At the r2SCAN level, NaLa2Th2Pa [P-3m1] shows a shear modulus of 16 GPa and a Young's modulus of 42 GPa. At the r2SCAN+rVV10 level, Hg2CdS3 [Cmc2_1] shows a shear modulus of 14 GPa and a Young's modulus of 39 GPa. According to r2SCAN, Hf2AlC MAX phase has a shear modulus of 114 GPa and a Young's modulus of 272 GPa. According to r2SCAN, Ni2GaAlSi [P3m1] has a shear modulus of 94 GPa and a Young's modulus of 237 GPa. According to r2SCAN, FeNiAl2 [Fm-3m] has a shear modulus of 106 GPa and a Young's modulus of 257 GPa. At the r2SCAN level, OsBeSi [I4mm] shows a shear modulus of 208 GPa and a Young's modulus of 491 GPa. At the r2SCAN+D4 level, V2O5·H2O [P1] shows a shear modulus of 31 GPa and a Young's modulus of 77 GPa. According to r2SCAN, monoclinic calcium gallate has a shear modulus of 41 GPa and a Young's modulus of 105 GPa. At the r2SCAN+rVV10 level, Ba2In2Se5 [Pbca] shows a shear modulus of 17 GPa and a Young's modulus of 44 GPa. At the r2SCAN level, Sr3CaCu9Zn12N3 [P4mm] shows a shear modulus of 32 GPa and a Young's modulus of 85 GPa. According to r2SCAN, VOs [Pm-3m] has a shear modulus of 142 GPa and a Young's modulus of 367 GPa. At the r2SCAN level, CaMgBe4N4 [P-3m1] shows a shear modulus of 163 GPa and a Young's modulus of 376 GPa.